{"compound": "MnPd4Ag3", "space_group": "I4/mmm", "method": "r²SCAN", "interband ε2 (0.5 eV)": 28, "interband ε2 (0.75 eV)": 31, "interband ε2 (1 eV)": 23, "interband ε2 (1.25 eV)": 20, "interband ε2 (1.5 eV)": 20, "interband ε2 (2 eV)": 19}
{"compound": "orthorhombic SrAg₂InAl", "space_group": "Imm2", "method": "r²SCAN", "interband ε2 (0.5 eV)": 26, "interband ε2 (0.75 eV)": 34, "interband ε2 (1 eV)": 28, "interband ε2 (1.25 eV)": 25, "interband ε2 (1.5 eV)": 27, "interband ε2 (2 eV)": 17}
{"compound": "La3Zn2Si3", "space_group": "Cmcm", "method": "r²SCAN", "interband ε2 (0.5 eV)": 55, "interband ε2 (0.75 eV)": 31, "interband ε2 (1 eV)": 23, "interband ε2 (1.25 eV)": 20, "interband ε2 (1.5 eV)": 19, "interband ε2 (2 eV)": 16}
{"compound": "orthorhombic In₃Ga₂Sn₃", "space_group": "Immm", "method": "r²SCAN", "interband ε2 (0.5 eV)": 211, "interband ε2 (0.75 eV)": 95, "interband ε2 (1 eV)": 56, "interband ε2 (1.25 eV)": 43, "interband ε2 (1.5 eV)": 36, "interband ε2 (2 eV)": 23}
{"compound": "tetragonal Ag₃F₄", "space_group": "I4/mmm", "method": "r²SCAN", "interband ε2 (0.5 eV)": 12, "interband ε2 (0.75 eV)": 2.8, "interband ε2 (1 eV)": 1.3, "interband ε2 (1.25 eV)": 0.86, "interband ε2 (1.5 eV)": 0.39, "interband ε2 (2 eV)": 0.09}
{"compound": "tetragonal Mg₃HfIr₄", "space_group": "P4/mmm", "method": "r²SCAN", "interband ε2 (0.5 eV)": 35, "interband ε2 (0.75 eV)": 22, "interband ε2 (1 eV)": 14, "interband ε2 (1.25 eV)": 11, "interband ε2 (1.5 eV)": 11, "interband ε2 (2 eV)": 24}
{"compound": "Fe2CoGe", "space_group": "P4/mmm", "method": "r²SCAN", "interband ε2 (3 eV)": 11, "interband ε2 (5 eV)": 7.9}
{"compound": "Hf3NiPt2GaAl2", "space_group": "Amm2", "method": "r²SCAN", "interband ε2 (0.5 eV)": 4.1, "interband ε2 (0.75 eV)": 9.8, "interband ε2 (1 eV)": 36, "interband ε2 (1.25 eV)": 37, "interband ε2 (1.5 eV)": 27, "interband ε2 (2 eV)": 26}